Computed values

Zr7NbC4 (space group R3m) | SevenNet-l3i5 (machine-learned potential) | enthalpy of formation: -0.66 eV/atom
cubic perovskite PbSnO3 (space group Pm-3m) | DFT (PBE) | enthalpy of formation: -1.39 eV/atom
hafnium titanium tantalum silicide (HfTi$_{2}$TaSi$_{8}$) (space group Pm, monoclinic) | PET-MAD-S 1.6 (machine-learned potential) | enthalpy of formation: -0.50 eV/atom
indium gallium phosphide (InGaP$_{2}$) (space group R$\bar{3}$m, rhombohedral) | DFT (PBEsol) | enthalpy of formation: -0.04 eV/atom
ReMo$_{3}$S$_{6}$Se$_{2}$ (space group P3m1, trigonal) | DFT (PBE) (remark: doubtful: it includes the strain energy of another functional's geometry) | enthalpy of formation: -0.66 eV/atom
eta-Ta$_{2}$N$_{3}$ | LAK (remark: doubtful: it includes the strain energy of another functional's geometry) | enthalpy of formation: -1.16 eV/atom
Sr-In-Al compound SrIn$_{2}$Al$_{2}$ (space group Imm2, orthorhombic) | SevenNet-l3i5 (machine-learned potential) | enthalpy of formation: -0.24 eV/atom
manganese iridium palladium boride (Mn$_{5}$Ir$_{4}$Pd$_{11}$B) (space group P4/mmm, tetragonal) | DFT (PBE) | enthalpy of formation: -0.12 eV/atom
sinoite (disilicon dinitride oxide) | DFT-LDA (remark: doubtful: it includes the strain energy of another functional's geometry) | enthalpy of formation: -1.91 eV/atom; vs experimental value: formation enthalpy -925 kJ/mol, or -1.917 eV/atom (sinoite, 298.15 K)
tantalum niobium oxide (TaNbO$_{5}$) (space group Pm, monoclinic) | DFT (PBEsol) | enthalpy of formation: -2.80 eV/atom
platinum silicide (Pt$_{7}$Si$_{4}$) (space group P$\bar{6}$m2, hexagonal) | WC | enthalpy of formation: -0.42 eV/atom
Mn-Fe-Co-Pt compound MnFeCo$_{3}$Pt$_{3}$ (space group Pmmm, orthorhombic) | r²SCAN+rVV10 (remark: doubtful: it includes the strain energy of another functional's geometry) | enthalpy of formation: -0.16 eV/atom
MoSeTe (space group P6$_{3}$mc, hexagonal) | PW91 (remark: doubtful: it includes the strain energy of another functional's geometry) | enthalpy of formation: -0.45 eV/atom
Ho-Mn-Zn-Sn compound HoMn$_{6}$Zn$_{2}$Sn$_{4}$ (space group P6/mmm, hexagonal) | DFT (PBE) | enthalpy of formation: -0.03 eV/atom
Pb3Hf2TiO9 (space group Pm) | PW91 (remark: doubtful: it includes the strain energy of another functional's geometry) | enthalpy of formation: -2.47 eV/atom
AgCo (space group P3m1) | MACE-MPA-0 (machine-learned potential) | enthalpy of formation: 0.27 eV/atom
Ni4Cu5Sn3 (space group P3m1) | PET-OMat-S (machine-learned potential) | enthalpy of formation: -0.08 eV/atom
Ta5CrC6 (space group Cmmm) | DFT (PBE) | enthalpy of formation: -0.53 eV/atom
cobalt nickel silicide (Co$_{3}$NiSi$_{4}$) (space group R3, rhombohedral) | DFT (PBE) | enthalpy of formation: -0.57 eV/atom
Ta$_{2}$O$_{3}$Se (space group P3m1, trigonal) | MACE-MPA-0 (machine-learned potential) (remark: doubtful: it includes the strain energy of another functional's geometry) | enthalpy of formation: -1.92 eV/atom
TaSbO5 (space group I4mm) | MACE-MPA-0 (machine-learned potential) | enthalpy of formation: -2.08 eV/atom
LaScO$_{3}$ (lanthanum scandate) (space group P2/m, monoclinic) | r2SCAN meta-GGA (remark: doubtful: it includes the strain energy of another functional's geometry) | enthalpy of formation: -3.66 eV/atom
scandium barium tantalum oxide (ScBa$_{2}$TaO$_{6}$) (space group P4/mmm, tetragonal), P4/mmm atomic arrangement with 67% mixed pairs | r2SCAN meta-GGA | enthalpy of formation: -3.51 eV/atom
BiSbSe$_{2}$Te (space group R3m, rhombohedral) | r²SCAN+D3(BJ) (remark: doubtful: it includes the strain energy of another functional's geometry) | enthalpy of formation: -0.26 eV/atom